r²SCAN run on ThMnSe3 in Cmcm, T = 300 K finished: lattice thermal conductivity = 1.1 W/(m K), isotopically pure lattice thermal conductivity = 1.1 W/(m K), lattice thermal conductivity in 100 nm grains = 0.93 W/(m K), lattice thermal diffusivity = 0.68 mm²/s, isochoric heat capacity = 1.66 MJ/(m³ K), heat capacity weighted anharmonic linewidth percent of frequency = 6.6
r²SCAN run on BaAs2O6 in C2/c, T = 600 K finished: lattice thermal conductivity = 2.1 W/(m K), isotopically pure lattice thermal conductivity = 2.1 W/(m K), lattice thermal conductivity in 100 nm grains = 1.9 W/(m K), lattice thermal diffusivity = 0.81 mm²/s, isochoric heat capacity = 2.63 MJ/(m³ K), heat capacity weighted anharmonic linewidth percent of frequency = 3.3
r2SCAN+rVV10 run on AuPS2 in Pm, T = 600 K finished: lattice thermal conductivity = 4.5 W/(m K), isotopically pure lattice thermal conductivity = 4.5 W/(m K), lattice thermal conductivity in 100 nm grains = 3.7 W/(m K), lattice thermal diffusivity = 2.5 mm²/s, isochoric heat capacity = 1.82 MJ/(m³ K), heat capacity weighted anharmonic linewidth percent of frequency = 4.5
r2SCAN+rVV10 run on Ba4Te3Se in Pmmm, at 600 K finished: lattice thermal conductivity (a) = 2.0 W/(m K), lattice thermal conductivity (b) = 2.1 W/(m K), lattice thermal conductivity (c) = 2.0 W/(m K)
r²SCAN run on CrBaTeO6 in C2, T = 600 K finished: lattice thermal conductivity = 1.9 W/(m K), isotopically pure lattice thermal conductivity = 1.9 W/(m K), lattice thermal conductivity in 100 nm grains = 1.7 W/(m K), lattice thermal diffusivity = 0.73 mm²/s, isochoric heat capacity = 2.58 MJ/(m³ K), heat capacity weighted anharmonic linewidth percent of frequency = 6.2
r²SCAN run on MgZn2(AsO4)2 in P21/c, at 300 K finished: lattice thermal conductivity (a) = 2.7 W/(m K), lattice thermal conductivity (b) = 1.8 W/(m K), lattice thermal conductivity (c) = 2.1 W/(m K)
r²SCAN run on X1-La2SiO5, T = 300 K finished: lattice thermal conductivity = 3.1 W/(m K), isotopically pure lattice thermal conductivity = 3.1 W/(m K), lattice thermal conductivity in 100 nm grains = 2.3 W/(m K), lattice thermal diffusivity = 1.4 mm²/s, isochoric heat capacity = 2.12 MJ/(m³ K), heat capacity weighted anharmonic linewidth percent of frequency = 2.6
r²SCAN run on PtCaF6 in P-31c, T = 300 K finished: lattice thermal conductivity (a) = 1.6 W/(m K), lattice thermal conductivity (b) = 1.6 W/(m K), lattice thermal conductivity (c) = 3.1 W/(m K)